DFT results

At the SOGGA level, the (100) surface of Pd2NiF8 in C2/m (8.9 Å film) (remark: not the ground state; doubtful: it includes the strain energy of another functional's geometry) shows a surface energy of 0.82 J/m².

At the HSE06 level, the (100) surface of WPt3 in Pmmn (9.1 Å film) (remark: doubtful: it includes the strain energy of another functional's geometry) shows a surface energy of 2.17 J/m².

According to r2SCAN+SOC, the (11-20) surface of V2Ru3Ge2 in R3m (8.3 Å film) (remark: doubtful: it includes the strain energy of another functional's geometry) has a surface energy of 2.25 J/m².

At the PBEsol level, a (001)-oriented surface of BaPdSn in P2<sub>1</sub>3 (7.1 Å film) shows a surface energy of 0.77 J/m².

At the r2SCAN level, a (100)-oriented surface of AlB<sub>5</sub>N<sub>6</sub> in C2 (11.9 Å film) (remark: doubtful: the cell isn't fully relaxed) shows a surface energy of 2.28 J/m².

According to r2SCAN+SOC, a (110)-oriented surface of HfPd<sub>2</sub>Au in P4/mmm (4.8 Å film) (remark: doubtful: it includes the strain energy of another functional's geometry) has a surface energy of 1.36 J/m².

At the vdW-DF-cx level, a (010)-oriented surface of PdSe<sub>2</sub> in Pa-3 (6.0 Å film) (remark: doubtful: it includes the strain energy of another functional's geometry) shows a surface energy of 0.46 J/m².

According to PBEsol+SOC, a (001)-oriented surface of Pd<sub>2</sub>Ni in I4/mmm (16.3 Å film) has a surface energy of 1.81 J/m².

According to EAM (force field), a (110)-oriented surface of FeCo<sub>2</sub>Ni<sub>2</sub> in I4mm (3.5 Å film) has a surface energy of 1.94 J/m².

At the PET-MAD-S 1.6 (machine-learned potential) level, a (100)-oriented surface of Nb<sub>2</sub>RuSi<sub>2</sub> in P4/mbm (9.1 Å film) shows a surface energy of 2.71 J/m².

At the SevenNet-l3i5 (machine-learned potential) level, a (001)-oriented surface of Fe<sub>3</sub>N<sub>2</sub> in Pnma (11.0 Å film) shows a surface energy of 1.36 J/m².

According to PBEsol, the (110) surface of RhGaSb in F-43m (10.8 Å film) has a surface energy of 1.00 J/m².

At the PET-OMat-S (machine-learned potential) level, the (010) surface of HfCo6Ga5 in Cmmm (18.3 Å film) shows a surface energy of 1.37 J/m².

At the PET-OMat-S (machine-learned potential) level, a (10-10)-oriented surface of MoNiAs in P-62m (20.6 Å film) shows a surface energy of 1.55 J/m².

According to MACE-MPA-0 (machine-learned potential), a (100)-oriented surface of γ-TeO<sub>2</sub> in P2<sub>1</sub>2<sub>1</sub>2<sub>1</sub> (8.6 Å film) has a surface energy of 0.45 J/m².

According to PET-OMAD-S (machine-learned potential), a (100)-oriented surface of BaSrGe<sub>3</sub> in Cmcm (9.7 Å film) has a surface energy of 0.66 J/m².